Calculated properties

A sheet of ZrS2 was studied in DFT-PBE, where its EA equals 5.28 eV.